First-principles data

Calculations on Zr5TiN6 (C2/m) with the RPA on the bulk modulus (on r²SCAN's orbitals) yield a bulk modulus by the RPA of 264 GPa.
Calculations on 3R-LaCuO2 with the RPA on the bulk modulus (on r²SCAN's orbitals) yield a bulk modulus by the RPA of 108.8 GPa. Experiment gives LaCuO2 (R-3m) a bulk modulus of 154 GPa (delafossite, rhombohedral, powder, high-pressure XRD).
With the RPA on the bulk modulus (on r²SCAN's orbitals), we obtain for powellite (calcium molybdenum oxide) a bulk modulus by the RPA of 79 GPa. In the lab, it shows a bulk modulus of 80 GPa.
Calculations on zinc blende gallium monoarsenide with the RPA on the bulk modulus (on r²SCAN's orbitals) yield a bulk modulus by the RPA of 74 GPa. In experiments on it, the bulk modulus is 75 GPa (cubic).